interstitial H in a stack of orthorhombic Hf0.5Zr0.5O2 between W(001) electrodes with 6.0 more O per nm² (interface 2, 3.1 Å on the electrode side, density per area 7.5×10¹³ cm⁻²) was studied in HSE06 (remark: one site in one model), where its Bader charge of the H atom equals -0.56 e.
the reaction Ru(CH2CHCHCH2)(PhEt)* → Ru(CH2CHCHCH2)* + PhEt* on Ru(0001) precovered with 1.3 PhEt per nm² (1.59 nm² cell, PhEt: ethylbenzene) was studied in optB88-vdW//rev-vdW-DF2 (remark: the same calculation in rev-vdW-DF2 missed its lab check on clean surfaces' barriers; the clean surface was searched harder than the layer; an earlier saddle may be higher), where its transition-state energy relative to that on the clean surface, both referenced to the gas phase equals 0.55 eV.
Within r²SCAN, an O atom (bonded to 1 In, 1 Ga and 2 Zn; 2.60 Å from the defect) at interstitial H (charge -1; as H on metal; nearest metals Zn at 1.8 Å, In at 1.9 Å, Zn at 2.5 Å, Ga at 2.8 Å and In at 3.1 Å) in amorphous InGaZnO4 with a low mass density of 5.53 g cm⁻³ (remark: not checked against measurements; a learned potential made the glass; usually not the lowest form at this charge; without the cell's charged background, about 0.2 eV higher per unit of positive charge; with the core hole its sign may differ) is found to have an O 1s XPS binding energy shift (initial-state approximation) referenced to the mean of all O sites in the defect-free film of 0.04 eV and an initial-state chemical shift of the O 1s XPS binding energy from the same atom's defect-free value of -0.14 eV.
Within RPBE, the (111)_fcc/(0001)_hcp interphase boundary between Cu and Ru (lowest-energy of 3 small configurations, bottom to top, 13:12 surface-cell matching, strain up to 1.4%, close-packed rows rotated 16° between crystals, ~25% of atoms randomly swapped between the two interface planes) (remark: the same calculation in r2SCAN missed its lab check; the mixing is imposed, and needn't be stable) is found to have an interfacial work of adhesion between the Cu underlayer and the Ru overlayer, with the demixing contribution included of 2.17 J/m².